DFT-r2SCAN gives orthorhombic intermetallic Mn$_2$Fe$_3$Ga$_3$ [#47] a largest atomic moment of 3.15 μB, a magnetisation of 1.52 T, a size of the spin polarisation at Fermi level of 21 % and a lead of parallel spins over the best other order of 29 meV per magnetic atom.

r2SCAN+U predicts that triclinic BrF$_{15}$Mn$_{24}$O$_{32}$Si$_8$ [#1] has a magnetic moment of 0.00 μB/atom.

DFT-r2SCAN predicts that orthorhombic Ba$_4$Cu$_6$NiO$_{15}$Y$_2$ [#38] has a largest atomic moment of 1.26 μB, a magnetisation of 0.00 T, a size of the spin polarisation at Fermi level of 0.00 % and a lead of parallel spins over the best other order of -96 meV per magnetic atom.

G0W0 with spin-orbit coupling gives tetragonal zinc beryllium telluride (ZnBe$_3$Te$_4$) [#121] a theoretical band gap of 2.89 eV.

DFT-r2SCAN gives tetragonal GaLiMgS$_4$Sr [#82] a theoretical band gap of 3.73 eV.

r2SCAN+rVV10 predicts that rhombohedral ordered ZnSe$_{0.25}$S$_{0.75}$ [#160] has a formation energy of -0.93 eV/atom.

DFT-r2SCAN predicts that the (111) surface of Cd2TiO4 [Pbam] has an ionization potential of 5.88 eV.

DFT-r2SCAN gives orthorhombic nickel palladium germanide (NiPdGe$_2$) [#26] a formation energy of -0.33 eV/atom.

DFT-r2SCAN predicts that tetragonal technetium silicide (Tc$_2$Si) [#139] has a theoretical band gap of 0.00 eV.

DFT-r2SCAN gives monoclinic rhodium gallium silicide (Rh$_4$GaSi$_3$) [#6] a mean energy of a set of vacancies of 1.71 eV.

DFT-HSE06 gives tetragonal silver magnesium gallium sulfide (AgMg$_2$GaS$_4$) [#121] a theoretical band gap of 3.31 eV.

r2SCAN+rVV10 predicts that tetragonal silver cadmium aluminum telluride (AgCd$_2$AlTe$_4$) [#121] has a theoretical band gap of 1.40 eV.

DFT-r2SCAN gives monoclinic yttrium cobalt manganese oxide (Y$_2$CoMnO$_6$) [#14] a volume of 10.9 Å³/atom.

r2SCAN+rVV10, averaged at 300 K predicts that hexagonal Br$_2$CsHgNO$_3$ [#194] (remark: or more) has a mean hole mass of 50.00 mₑ.

Measurements on Nd2O7Zr2 (Fd-3m) find a formation enthalpy of -4122 kJ/mol (298 K). r2SCAN+rVV10 gives pyrochlore Nd$_2$O$_7$Zr$_2$ a formation energy of -3.80 eV/atom.

r2SCAN+rVV10 gives cubic intermetallic Ni$_2$TiSn [#225] a magnetic moment of 0.00 μB/atom.

DFT-r2SCAN gives monoclinic nickel iridium silicide (Ni$_3$IrSi$_4$) [#11] a volume of 12.6 Å³/atom.

DFT-r2SCAN predicts that the (130) surface plane of orthorhombic intermetallic BaPd$_3$Ag$_2$ [#65] has a surface energy of 1.09 J/m2.

DFT-r2SCAN predicts that the (010) surface plane of orthorhombic intermetallic Fe$_5$Be [#65] has an adsorption energy of whole N2 in r2SCAN of -0.98 eV.

DFT-r2SCAN gives monoclinic Ga$_2$O$_7$Si$_2$ [#15] a mean surface energy of the equilibrium shape of 0.95 J/m², a share of the equilibrium shape on its main form of face of 60 %, a flatness of the equilibrium shape of 1.47, an elongation of the equilibrium shape of 1.1 and a formation energy of a 5 nm particle of -2.475 eV per atom.

derived from HSE06, and from the study of doping limits (r2SCAN, against HSE06's band edges) gives Mg2InTaO6 [R3] a span between the two doping limits of 1.67 eV.

DFT-PBEsol predicts that hexagonal intermetallic Sc$_3$Al [#194] has a shear modulus of 45 GPa and a Young's modulus of 110 GPa.

r2SCANh predicts that cubic BIn$_{26}$N$_{27}$ [#216] has a formation energy of -0.06 eV/atom.

DFT-r2SCAN gives hexagonal intermetallic YNi$_3$ZnAl [#189] a mean surface energy of the equilibrium shape of 1.786 J/m², a flatness of the equilibrium shape of 1, an elongation of the equilibrium shape of 1.03, a sphericity of the equilibrium shape of 0.97 and a formation energy of a 5 nm particle of -0.297 eV per atom.